## underdense amorphous InGaZnO$_4$ of density 5.24 g/cm³, In atom (neighbours O at 2.06, 2.08, 2.09, 2.17 and 2.28 Å; nearest metal Zn at 3.12 Å; 6.07 Å from the defect) at an O vacancy holding one H (charge 0; as H on metal; the missing O was bonded to 2 In and 1 Ga; nearest metals Ga at 1.9 Å, In at 2.3 Å, In at 2.4 Å, In at 2.9 Å and Ga at 3.2 Å)
HSE06 on r²SCAN geometries results
remark: a learned potential made the glass; this form is never the stable one in HSE06
net s spin on the atom (in its PAW sphere): 0.004 electrons
net p spin on the atom (in its PAW sphere): 0.001 electrons
net d spin on the atom (in its PAW sphere): 0.000 electrons

## amorphous In-Ga-Zn oxide (In:Ga:Zn = 1:2:1), O atom (bonded to 1 In, 1 Ga and 1 Zn; 3.52 Å from the defect) at interstitial H (charge +1; as a hydroxyl; nearest metals Ga at 2.4 Å, Ga at 2.5 Å, In at 2.6 Å, Ga at 2.7 Å and In at 3.0 Å)
LAK on r²SCAN geometries results
remark: such values missed their lab check; a learned potential made the glass
quadrupole coupling C_Q of ¹⁷O: 5.01 MHz

## pristine (111) facet of Rh, ordered monolayer of the phosphonic acid C6H2F5O3P (R-PO(OH)2 → RPO3H* + ½ H2, R = pentafluorophenyl), 4.02 molecules per nm², 2 per cell
rev-vdW-DF2 results
remark: not checked against measurements
reaction energy per molecule (from the uncoated surface and the gas, negative if favourable): -1.95 eV
reaction energy per area (from the uncoated surface and the gas, negative if favourable): -7.9 eV/nm²
work function of the uncoated surface: 5.45 eV

## HfC (Fm-3m), Os$_{i}$
r²SCAN results
remark: not checked against measurements
solution energy (against bulk Os): 9.48 eV